Zr3Pt [Pm-3n] (wavelength: 633, thickness: 10) was studied in r2SCAN meta-GGA, where its mean absorption cross section per unit volume of a small sphere in water at wavelengths from 700 to 1350 nm equals 3.6 μm² per μm³ and its mean interband contribution to Im ε between 800 and 2500 nm equals 56.2.
Sr2Pt [Pnma] was studied in r2SCAN meta-GGA, where its mean absorption cross section per unit volume of a small sphere in water at wavelengths from 700 to 1350 nm equals 5.7 μm² per μm³ and its mean absorption cross section per unit volume of a small sphere in water at wavelengths from 400 to 700 nm equals 32.7 μm² per μm³.
LiLu2Pd3 [P4/mmm] (wavelength: 633, thickness: 10) was studied in DFT (PBEsol), where its mean absorption cross section per unit volume of a small sphere in water at wavelengths from 700 to 1350 nm equals 5.9 μm² per μm³ and its mean interband contribution to Im ε between 800 and 2500 nm equals 29.5.
Within DFT (PBEsol), CaLuPd2 [Fm-3m] (wavelength: 633, thickness: 10) is found to have a mean absorption cross section per unit volume of a small sphere in water at wavelengths from 700 to 1350 nm of 4.3 μm² per μm³ and a mean interband contribution to Im ε between 800 and 2500 nm of 21.1.
Ti2VAu [P42/mmc] was studied in r²SCAN+rVV10, where its mean absorption cross section per unit volume of a small sphere in water at wavelengths from 700 to 1350 nm equals 3.5 μm² per μm³ and its mean absorption cross section per unit volume of a small sphere in water at wavelengths from 400 to 700 nm equals 15.8 μm² per μm³.
ZrSiTe [P4/nmm] was studied in r²SCAN+rVV10, where its mean absorption cross section per unit volume of a small sphere in water at wavelengths from 700 to 1350 nm equals 8.0 μm² per μm³ and its mean absorption cross section per unit volume of a small sphere in water at wavelengths from 400 to 700 nm equals 10.3 μm² per μm³.
Within r2SCAN meta-GGA, MgPtSn [R-3m] is found to have a mean absorption cross section per unit volume of a small sphere in water at wavelengths from 700 to 1350 nm of 4.2 μm² per μm³ and a mean absorption cross section per unit volume of a small sphere in water at wavelengths from 400 to 700 nm of 24.4 μm² per μm³.
Within r2SCAN meta-GGA, Na3SrNiGe [P4/nmm] is found to have a mean absorption cross section per unit volume of a small sphere in water at wavelengths from 700 to 1350 nm of 4.8 μm² per μm³ and a mean absorption cross section per unit volume of a small sphere in water at wavelengths from 400 to 700 nm of 71.1 μm² per μm³.
Within r2SCAN meta-GGA, Nb2In7C [R-3m] is found to have a mean absorption cross section per unit volume of a small sphere in water at wavelengths from 700 to 1350 nm of 1.8 μm² per μm³ and a mean absorption cross section per unit volume of a small sphere in water at wavelengths from 400 to 700 nm of 7.0 μm² per μm³.
Sc2Ir6C [Fm-3m] was studied in r2SCAN meta-GGA, where its mean absorption cross section per unit volume of a small sphere in water at wavelengths from 700 to 1350 nm equals 5.3 μm² per μm³ and its mean absorption cross section per unit volume of a small sphere in water at wavelengths from 400 to 700 nm equals 7.8 μm² per μm³.
CsRu2Sb2 [I4/mmm] was studied in r2SCAN meta-GGA, where its mean absorption cross section per unit volume of a small sphere in water at wavelengths from 700 to 1350 nm equals 6.0 μm² per μm³ and its mean absorption cross section per unit volume of a small sphere in water at wavelengths from 400 to 700 nm equals 17.2 μm² per μm³.
L12 Pt3In was studied in r2SCAN meta-GGA, where its mean absorption cross section per unit volume of a small sphere in water at wavelengths from 700 to 1350 nm equals 4.0 μm² per μm³ and its mean absorption cross section per unit volume of a small sphere in water at wavelengths from 400 to 700 nm equals 12.3 μm² per μm³.